Computed values

According to r2SCAN-D4//rev-vdW-DF2, solid Sn(C12H20P)2 (C12H20P has SMILES CC(C)(C)c1ccc(C(C)(C)C)[p-]1) (molecular crystal, space group P21/c, 8 formula units per primitive cell, an ordered model of a disordered crystal) (remark: the same calculation in rev-vdW-DF2 missed its lab check on differences between like compounds) has a static sublimation energy without vibrational contributions of 119.4 kJ mol⁻¹, a sublimation enthalpy at 298 K, estimated as the static lattice energy magnitude minus 2RT of 114.4 kJ mol⁻¹ and a static sublimation energy (D4 dispersion term only) of 92.4 kJ mol⁻¹. According to PBEsol with a finer k-mesh on r2SCAN+rVV10 geometries, a shorted capacitor of polar (Pca21) Hf0.5Zr0.5O2 (111) between Ir(111) electrodes (6 cation planes thick, ordered alloy, fcc Ir strained to fit the film, abrupt single-domain model, polarization counted from cubic fluorite, with 1/2 O removed and 1/2 F added for each outermost cation at its top interface, polarized toward the top interface) (remark: the same calculation in HSE06 missed its lab check) has an EC − EF at the interface that the polarisation points away from of 1.78 eV, an EC − EF at the interface that the polarisation points towards of 1.76 eV, a hole barrier Φh at the interface with negative bound polarization charge of 2.20 eV and a depth of the valence-band maximum below the electrode Fermi level (P toward the interface) of 2.23 eV. According to ωB97M-V/SMD//B3LYP-D4, water-induced Si-O bond cleavage of the Si(CF₃)(OH)₂-OSiH₃ cluster (low-k film or silane monolayer model) in aqueous solution (3 further explicit waters, in pure water, associative path) (remark: this method missed its lab check) has a product-complex free energy at 25 °C, referenced to the free reactants of 19.0 kJ mol⁻¹. At the r2SCAN level, an extra F atom in amorphous TaC (in one cell, at the most stable site, with nearby atoms Ta 2.08, Ta 2.34, Ta 2.40 Å away) (remark: a most stable site has a host atom moved to another place, and a lower one may have been missed; a learned potential made the glass) shows a Bader charge on F of -0.80 e, an estimated partial volume per F atom of -0.4 Å³ and a maximum atomic displacement in the host (occurring for Ta) of 4.83 Å. According to r2SCAN ΔSCF, a Ga atom (with a share of the trapped electrons; neighbours O at 1.88, 1.88 and 1.93 Å; nearest metal Ga at 2.78 Å; 1.5 Å from the defect) at an O vacancy (charge 0; the missing O was bonded to 2 In and 2 Ga; nearest metals Ga at 1.5 Å, In at 1.8 Å, In at 2.2 Å, Ga at 2.5 Å and Ga at 3.7 Å) in amorphous indium gallium oxide with an atomic In:Ga ratio of 1:2 (remark: not checked against measurements; a learned potential made the glass) has a Ga 2p core-level binding energy shift relative to the Ga average in the defect-free film of -0.16 eV. According to rev-vdW-DF2, an ordered monolayer of the carboxylic acid C3H6O2 (R-COOH → RCOO* + ½ H2, R = ethyl) on clean rhodium (111) surface (4.02 molecules per nm², 1 per cell) (remark: this kind of calculation missed its lab check; such changes were mostly too negative) has a work function change upon coating of -1.57 eV. According to HSE06 on r2SCAN geometries, an O atom (bonded to 5 Zn; to 4 Zn without the defect; 2.49 Å from the defect) at interstitial H (charge -1; as H on metal; nearest metals Zn at 1.6 Å, Zn at 1.7 Å, Zn at 2.0 Å, Zn at 2.7 Å and Zn at 3.4 Å) in amorphous gallium zinc oxide with an atomic Ga:Zn ratio of 1:2 (remark: such values missed their lab check; a learned potential made the glass; usually not the lowest form at this charge; the sign means little, as η is near 1) has a NQCC C_Q for ¹⁷O of -1.22 MHz. According to DD-r2SCAN, La_Zr in monoclinic ZrO₂ (space group P2₁/c) (net spin 1 μB at charge 0 and 0 μB at charge -1) (remark: the same atoms are lower as another defect; from an extrapolated curve; such barriers missed their lab check, and real ones can be far lower) has a ΔEb for e⁻ capture (Marcus), initial charge state 0 of 2.12 eV. According to r2SCAN, an O atom (bonded to 2 Ga; to 2 Ga and 1 Zn without the defect; 1.55 Å from the defect) at interstitial H (charge +1; as a hydroxyl; nearest metals Ga at 2.3 Å, Ga at 2.5 Å, Zn at 2.6 Å, Ga at 2.6 Å and Zn at 3.1 Å) in amorphous Ga-Zn oxide (Ga:Zn = 5:1) (remark: not checked against measurements; a learned potential made the glass; without the cell's charged background, about 0.2 eV higher per unit of positive charge; with the core hole its sign may differ) has an initial-state O 1s core-level binding energy shift relative to the O average in the defect-free film of 0.00 eV and a change in the atom's initial-state O 1s binding energy on introducing the defect of 0.10 eV. According to PBE0-D3(BJ)/SMD//B3LYP-D4, the aqueous cleavage of the Ge-S bond of Ge(OH)3-SGeH3 (a cluster model of sulfur-passivated germanium) by HF (3 further explicit waters, etchant at 1 mol/L, associative path) (remark: this method missed its lab check; the change with temperature is unreliable) has a log10 of the per-bond transition state theory rate in s⁻¹ at 80 °C in 1 M etchant of 1.3. At the r2SCAN+rVV10//rev-vdW-DF2 level, the reaction chd* → cyclo[CH2CHCHCHCHCH]* + H* on Mo(110) precovered with 1.1 PhMe per nm² (1.75 nm² cell, chd: 1,3-cyclohexadiene) (remark: the same calculation in rev-vdW-DF2 missed its lab check on clean surfaces' barriers; the clean surface's cell may differ in width) shows a change in apparent activation energy relative to the clean surface, both measured from the gas phase of 0.25 eV. At the optB88-vdW on rev-vdW-DF2 geometries level, an ordered monolayer of the phosphonic acid C12H11O3P (R-PO(OH)2 → RPO3H* + ½ H2, R = biphenyl-4-yl) on clean cobalt (0001) surface (3.81 molecules per nm², 2 per cell) (remark: not checked against measurements; uncertain by about 0.2 μB) shows an adsorption-induced change in the spin magnetic moment of the ferromagnetic slab of -0.1 μB per molecule. According to r2SCAN+rVV10, a surface O atom (bonded to H and 2 Hf; accepting an H bond from O, donating an H bond to O; 0.2 Å below the adsorbate-free surface's top heavy atom) beside reacted HCOOH (split into CHO2 (on Hf) and H (on O)) on hydroxylated monoclinic HfO₂(001) surface (7.6 bridging OH/nm²) (coverage 0.95 per nm²) (remark: other products may be lower) has an internuclear distance of the oxygen-hydrogen bond of 1.01 Å, a distance from O to its nearest bonded Hf neighbour of 2.12 Å, a length of the longest oxygen–hafnium bond of 2.13 Å, a H···acceptor distance of the hydrogen bond accepted from O of 1.80 Å and a H-bond distance between its own H and the accepting O atom of 1.59 Å. At the r2SCAN+rVV10 level, the polar Pca2₁ phase of HfO₂ with 12.5 cat.% Y and compensating vacancies on 3.12% of O sites ((001) film at +2% biaxial strain, one quasi-random Hf28Y4O62 cell) shows a mean net Bader charge of Y of 2.25 e, a mean net Bader charge of Hf of 2.73 e and a mean net Bader charge of O of -1.38 e. According to r2SCAN with half a core hole, an O atom (of a hydroxyl; neighbours In at 2.12 Å (which has 6 O), In at 2.14 Å (6 O); H at 0.978 Å; 0.98 Å from the defect) at interstitial H (charge +1; as a hydroxyl; nearest metals Zn at 2.3 Å, In at 2.5 Å, In at 2.6 Å, In at 2.8 Å and In at 2.9 Å) in amorphous indium zinc oxide with an atomic In:Zn ratio of 1:2 (remark: such values missed their lab check; a learned potential made the glass) has a shift in the O K-edge absorption threshold with respect to the same atom without the defect of 2.00 eV and a defect-induced shift of the same atom's O K-edge absorption centroid of 1.48 eV. According to PBEsol ΔSCF on r2SCAN+rVV10 geometries, a surface Si atom (bonded to 3 N, and to N of the adsorbate; 0.2 Å below the adsorbate-free surface's top heavy atom; Si-N 1.63 to 1.79 Å, Si-adsorbate N 1.85 Å) beside intact adsorbed Sn(NMe2)4 on bare (0001) β-Si₃N₄ (coverage 0.67 per nm²) (remark: its lab check passed, but had no case like this; the surface is metastable, as it has a lower form) has a Si 2p3/2 core ionization energy (relative to the vacuum level of the surface with no adsorbate, calibrated using one experimental peak) of 106.80 eV and a binding energy offset of the silicon 2p3/2 photoemission peak from the substrate's own peak of 0.07 eV. At the r2SCAN+rVV10 on rescaled rev-vdW-DF2 geometries level, a single Nb-for-Ti substitution 4.0 Å under the terminating Al plane of Al₃Ti(110) (remark: the same calculation in rev-vdW-DF2 missed its lab check on pure metals) shows a substitutional energy of Nb at the Ti site (μ_Nb and μ_Ti from the pure solids) of -0.14 eV. According to transition-state theory on PBEsol with r2SCAN+rVV10's prefactor, a lone S ad-atom on Zn(0001) (remark: the same calculation in r2SCAN+rVV10 missed its lab check on barriers) has a single-path hopping rate in the most favourable direction at 25 °C of 8.2e+06 s⁻¹, a single-path hopping rate in the most favourable direction at 100 °C of 1.3e+08 s⁻¹, a single-path hopping rate in the most favourable direction at 250 °C of 2.8e+09 s⁻¹ and a single-path hopping rate in the most favourable direction at 400 °C of 1.6e+10 s⁻¹. According to harmonic transition-state theory on rev-vdW-DF2, the reaction AlH3(N(CH3)3)* → AlH2(N(CH3)3)* + H* on Al-terminated γ-TiAl(110) precovered with 6.6 I per nm² (1.37 nm² cell) (remark: this method missed its lab check on clean surfaces' barriers; the surface itself rearranges; the layer rearranges into a higher form than its reference, and a lower one may exist; may include a further rebuilding of the surface; any barrier to entering the layer is left out; no saddle was found on the path; may be too fast, as any rise to the separated fragments isn't counted) has a log₁₀ of the reaction probability per gas-surface collision at 300 °C, without blocking by the layer of 0.0. At the HSE06 at r2SCAN's lattice level, the Ti_Al–Si_Al center in w-AlN (charge 0, C1 symmetry, atom: the defect's Si, with 4 N as neighbours) shows an Einstein frequency along the stiffest axis (all other atoms fixed) of 599 cm⁻¹. At the r2SCAN molecular dynamics level, a PKA on the In sublattice of ordered In₀.₅Ga₀.₅As (CuAu-ordered zinc blende structure, bonded to 4 As, 144-atom cell at 0 K, kicked along [-0.52 -0.3 1], 24° from pointing at a bonded neighbour, on a line that passes 1.1 Å from the As atom 2.4 Å ahead, one trajectory after a recoil of 17.2 eV) shows a Ga–In distance of closest approach in the simulation cell of 2.40 Å and a minimum In–In distance reached in the cell of 2.69 Å. According to r2SCAN+rVV10, a single cobalt adatom on Cu(100) whose surface layer is a quarter Ag (remark: not checked against measurements; the added element's arrangement is assumed) has an Ea for hopping along the fast-diffusion direction of 0.665 eV and an adatom–substrate atom exchange barrier of 0.588 eV. According to r2SCAN, the Hᵢ–Hᵢ center in cubic GaP (charge 0, D2d symmetry, local vibrational mode: the 2nd highest of 3, mainly a rattling of the whole H2 molecule, 2-fold degenerate) has a change in harmonic vibrational wavenumber upon substituting deuterium for both hydrogen atoms in the defect of -230.1 cm⁻¹ and a H/D wavenumber ratio in the harmonic approximation on deuteration of both of the defect's hydrogen atoms of 1.400. According to HSE06-D3(BJ)//r2SCAN+rVV10, the etch step (*GeH)(*Si)2Si(OH) + HF(g) + HF(g) → (*GeH)(*Si)SiF(OH) + *SiH + HF(g) (HF breaking the Si-Si back bond, with a second HF as the proton's relay) on (OH + H)/Si₀.₅Ge₀.₅(100) (one Si–OH and one Ge–H per dimer, alternate sides of the row) (at the Si that starts bonded to O at 1.66, Si at 2.35, Si at 2.36 and Ge at 2.47 Å, whose 2.35 Å bond breaks, 1.22 nm² cell) (remark: r2SCAN+rVV10 missed its lab check on barriers; one random arrangement of the alloy) has an activation energy from the adsorbed state of 1.67 eV, a TS energy relative to isolated reactants of 0.36 eV and a backward barrier from the surface-bound products of 1.30 eV. At the r2SCAN+rVV10 level, the band of the bend of OH bonded to Hf and In (the lower in wavenumber of 2 such; one mode per cell) at the reacting site before the step O-H* + O-HfCl3* → (O)2HfCl2* + HCl (earlier: HfCl4 binds at O-H and loses Cl as HCl) on amorphous InGaZnO4 with 6.9 OH per nm² (1.2 nm² cell) (remark: such values missed their lab check in r2SCAN+rVV10; one small patch, and a learned potential made the glass) shows a wave number (harmonic) of 871 cm⁻¹ and a harmonic vibrational frequency upon H-to-D isotopic substitution of 635 cm⁻¹. According to r2SCAN, a Zn atom (bonded to 4 O; 3.64 Å from the defect) at interstitial H (charge -1; as H on metal; nearest metals Zn at 1.6 Å, Zn at 1.7 Å, Ga at 2.8 Å, Ga at 3.3 Å and Zn at 3.4 Å) in amorphous gallium zinc oxide with an atomic Ga:Zn ratio of 1:1 (remark: such values missed their lab check; a learned potential made the glass; usually not the lowest form at this charge; includes a lasting rearrangement of the glass) has a ⁶⁷Zn C_Q of 20.3 MHz and an electric field gradient asymmetry parameter of 0.84. At the r2SCAN+rVV10//rev-vdW-DF2 level, CH₂NH₂* on Pt(111) (remark: the same calculation in rev-vdW-DF2 missed its lab check) shows a formation energy relative to CH₄(g), NH₃(g) and H₂(g) of -0.10 eV. According to HSE06 on r2SCAN geometries, Si (Fd-3m) with V on 3.12% of the Si sites (1.5×10²¹ cm⁻³) (periodic array of neutral dopants, at the undoped r2SCAN lattice, no spin-orbit coupling) (remark: not checked against measurements; its carriers are neither clearly free nor bound; the valence band edge is ill-defined) has a doping-induced shift of the lowest level of the split valence band edge (minority spin) of -0.674 eV, a minority-spin spectral weight of the lowest level of the split valence band edge of 21 %, a ΔE_VBM (doped − undoped, 2nd-lowest sublevel, minority spin) of 0.203 eV and a minority-spin spectral weight of the second-lowest VBM sublevel of 70 %. At the r2SCAN+rVV10 level, O-adsorbed ZrN(100) (θ = 28.6 O/nm², initially adsorbate-free surface) (0.84 nm² cell) (remark: a rebuilt layer, which a real surface needn't reach; from a provisional projection; its electronic state is in doubt; the slab may be too thin) shows an O-Zr ICOHP (avg.), added O attached to 3 Zr of -4.39 eV and an average O–Zr ICOBI of added O atoms coordinated to 3 Zr of 0.58. At the r2SCAN+rVV10 level, a lone chromium (Cr) atom on free-standing pristine monolayer 1H-MoS₂, lattice stretched 4% in both in-plane directions (where it lands) shows a Bader charge of Cr of 0.97 e, a d_min(Cr–S) of 2.38 Å and a d_min(Cr–Mo) of 2.85 Å. According to ωB97M-V//r2SCAN+rVV10, the reaction Co(hfac)* + Cl* + Hhfac(g) → Co(hfac)2* + HCl(g) at the added Co atom (originally bonded to 4 Cl) on CoCl₂(101̄4) with a single extra CoCl₂ formula unit (1.49 nm² cell) (remark: not checked against measurements) has a ΔE_uptake of the ligand of -0.19 eV. At the ωB97M-V/SMD//B3LYP-D4 level, the scission of the Si-N bond of SiF₃-NHSiH₃ (a Si3N4 model cluster) by OH⁻ in aqueous solution (2 further explicit waters, etchant at 1 mol/L, associative path) (remark: this method missed its lab check; in ωB97M-V/SMD it lies below a neighboring minimum, so is no barrier from that side) shows a TS3 free energy vs. free reactants (H transfer with Si-N bond rupture, 25 °C) of -28.6 kJ mol⁻¹.